Simulation summary

PBE predicts that ordered Sn0.125Si0.875C in P3m1 has an electron effective mass of 0.38 electron masses.
PBE predicts that ordered PbZr0.5Hf0.5O3 in P4/mmm (9 GPa) (remark: doubtful) has an electron effective mass of 0.27 electron masses.
PBEsol predicts that GeSi7C8 in P3m1 has an electron effective mass of 0.35 electron masses.
PBEsol predicts that ordered AlP0.25As0.5Sb0.25 in Pm (+0.8% [001] uniaxial strain) (remark: doubtful) has an electron effective mass of 0.24 electron masses.
GLLB-SC gives GaAlP2 in Pmc21 (+1.12% shear strain between [010] and [001]) an electron effective mass of 0.32 electron masses.
r2SCAN gives Ba2ZrTiO6 in P4/mmm (at 8 GPa) (remark: doubtful) an electron effective mass of 0.70 electron masses.
PBEsol predicts that BaPbSn2O6 in P4/mmm (at 10 GPa) has an electron effective mass of 0.26 electron masses.
PBEsol gives Ag3Cl2Br in I4/mmm an electron effective mass of 0.23 electron masses.
r2SCAN predicts that Pb3HfTi2O9 in Cmmm (remark: doubtful) has an electron effective mass of 0.78 electron masses.
PBE predicts that ZrGe2O6 in C222 (on the lattice of TiGe2O6) (remark: doubtful) has an electron effective mass of 0.76 electron masses.
PBEsol gives Ge2SbS2I3 in Cmcm an electron effective mass of 0.21 electron masses.
PBEsol gives GeSi2O6 in C2 (+0.8% [100] uniaxial strain) an electron effective mass of 0.52 electron masses.
PBE gives As2O3 in P-3m1 an electron effective mass of 0.30 electron masses.
LDA predicts that ordered Sn0.5Ge0.5Se in Pmc2_1 (biaxial ε_∥ = +0.5%, (001) plane) (remark: doubtful) has an electron effective mass of 0.27 electron masses.
LDA predicts that GeZrSi2O8 in I-4m2 has an electron effective mass of 0.37 electron masses.
PBEsol predicts that ZnBi2SnO6 in R3 has an electron effective mass of 1.07 electron masses.